We ran ωB97M-V/SMD//B3LYP-D4 with no outer waters on aqueous [MoF5(H2O)]⁻ (octahedral, triplet) and found that its IAO net charge q(Mo) is 1.90 e, its IAO atomic charge averaged over the F ligands is -0.62 e, its IAO charge on the water ligand is 0.18 e, its IAO partial charge of the most positively charged hydrogen atom is 0.444 e and its spin population ρs(Mo) is 1.78.

When vanadium in an interstitial position in elemental silicon (charge 0, spin 5/2, about Td symmetry, nucleus: V with 10 Si at 2.49 to 2.73 Å, part of the defect and with the most spin) is calculated with HSE06 hybrid DFT (remark: the ground state is unsure), the spin-up minus spin-down electron count in the atom's Voronoi cell is 2.945 electrons, the atomic s spin population ρs (PAW sphere) is 0.025 electrons, the p-orbital spin population in the atom's PAW sphere is 0.029 electrons and the atomic d spin population ρd (PAW sphere) is 2.652 electrons.

We ran r2SCAN + spin-orbit coupling + Boltzmann transport with a constant relaxation time on hexagonal Zr5Pb3Sn in P63/mcm (relaxed using the r2SCAN functional) (remark: the same calculation in r2SCAN missed its lab check on Hall coefficients for a constant mean free path; so anisotropic that a polycrystal's value can lie far from the mean) and found that its weak-field ordinary Hall coefficient at 295 K with the magnetic field along the a axis is -1.17 ×10⁻¹⁰ m³/C, its weak-field ordinary Hall constant at 295 K for a c-axis field (positive if hole-like) is 12.0 ×10⁻¹⁰ m³/C and its 295 K ordinary Hall coeff. (low field, avg. over directions, − for electrons, + for holes) is 3.23 ×10⁻¹⁰ m³/C.

We ran PBEsol ΔSCF on r2SCAN+rVV10 geometries on a C atom (bonded to H and 2 C, and to Cu of the surface; one of 3 alike) of intact adsorbed pyridine on bare Cu(100) (coverage 0.99 per nm²) (remark: not checked against measurements) and found that its core-level C 1s binding-energy shift (relative to C bonded to H and 2 C in gaseous pyridine, 1.39 and 1.39 Å from its heavy neighbours, after adding the adsorbate-free surface's work function) is -2.02 eV.